Computed values

At the rev-vdW-DF2//r²SCAN+rVV10 level, the reaction O-H* + Hf(MeCp)2Me(OMe) → O-Hf(MeCp)2Me* + MeOH (Hf(MeCp)2Me(OMe) = methoxo(methyl)bis(methylcyclopentadienyl)hafnium) on SiO2 (amorphous, dried, strained exposed Si, 1.4 free OH/nm²) (1.45 nm² surface unit cell) (remark: r2SCAN+rVV10 missed its lab check on barriers; one patch of a glass that a learned potential made; the slab has a lower form) shows a reaction barrier from the adsorbed state of 1.28 eV and an E_TS relative to the separated reactants of -0.55 eV. According to rev-vdW-DF2//r²SCAN+rVV10, the reaction O-H* + Ru(EtCp)2 → O-Ru(EtCp)* + EtCpH (Ru(EtCp)2 = bis(ethylcyclopentadienyl)ruthenium) on HfO2(-111) (monoclinic, hydroxylated, terminal OH 2.3/nm², bridging OH 2.3/nm²) (1.31 nm² surface unit cell) (remark: r2SCAN+rVV10 missed its lab check on barriers) has a reaction barrier from the adsorbed state of 1.98 eV and an E_TS relative to the separated reactants of 1.11 eV. According to optB88-vdW//r²SCAN+rVV10, the reaction SiC3H9* + Cl* → SiC2H6Cl* + CH3* at a full inhibitor layer of chlorotrimethylsilane (bound by SiMe3Cl → SiC3H9* + Cl*; 2.2 per nm²) on bare TiN(100) (1.78 nm² cell) (remark: r2SCAN+rVV10 missed its lab check on layers' densities and losses) has a kinetic barrier of 0.95 eV. At the rev-vdW-DF2//r²SCAN+rVV10 level, the reaction N-H* + Ru(EtCp)2 → N-Ru(EtCp)* + EtCpH (Ru(EtCp)2 = bis(ethylcyclopentadienyl)ruthenium) at a full inhibitor layer of 1,2-ethanedithiol (bound by ethanedithiol + NH2* → C2H5S2* + NH3; 3.4 per nm²) on a-Si3N4 slab terminated by NH2 (4.3 nm⁻²) and NH (4.3 nm⁻²) (1.16 nm² surface unit cell) (remark: not checked against measurements; an unconfirmed saddle; crowded by its periodic images; its edge-sharing tetrahedra may be unusually reactive; one patch of a glass that a learned potential made; the reference layer relaxed to a lower form; the slab has a lower form) shows a reaction barrier from the adsorbed state of 3.33 eV. At the optB88-vdW//r²SCAN+rVV10 level, the reaction Si-H* + HfCp(NMe2)3 → Si-Hf(NMe2)3* + CpH (HfCp(NMe2)3 = (cyclopentadienyl)tris(dimethylamido)hafnium) on H–Si(110) (every top-layer Si singly H-terminated) (1.25 nm² surface unit cell) (remark: r2SCAN+rVV10 missed its lab check on barriers) shows a reaction barrier from the adsorbed state of 2.18 eV and an E_TS relative to the separated reactants of 1.35 eV. According to RPBE//r²SCAN+rVV10, the reaction CH3S* + H2O → MeSH + OH* at a full inhibitor layer of methanethiol (bound by MeSH → CH3S* + ½ H2; 6.3 per nm²) on Ru (0001), bare (1.57 nm² surface unit cell) (remark: r2SCAN+rVV10 missed its lab check on layers' densities and losses; a higher saddle may lie on the way) has a reaction barrier from the adsorbed state of 1.29 eV and an E_TS relative to the separated reactants of 1.27 eV. According to ωB97M-V//r²SCAN+rVV10, the reaction Ru(C5H5)* + H2 → RuH(C5H5)* + H* (with that H on an atom that held the fragment) on OH-terminated amorphous Al2O3 (7.2 OH per nm²) carrying O-Ru(C5H5)* formed via O-H* + RuCp2 → O-Ru(C5H5)* + CpH (1.11 nm² surface unit cell) (remark: not checked against measurements; a bond of the adsorbed molecule is much longer than in the gas; one patch of a glass that a learned potential made; the slab has a lower form) has a reaction barrier from the adsorbed state of 1.11 eV. At the RPBE//r²SCAN+rVV10 level, the reaction C3H4F3S* → C3H4F3* + S* at a full inhibitor layer of CF3C2H4SH (bound by CF3C2H4SH → C3H4SF3* + ½ H2; 6.1 per nm²) on Cu (111), bare (1.48 nm² surface unit cell) (remark: r2SCAN+rVV10 missed its lab check on layers' densities and losses; a structure isn't fully relaxed) shows a kinetic barrier of 1.58 eV.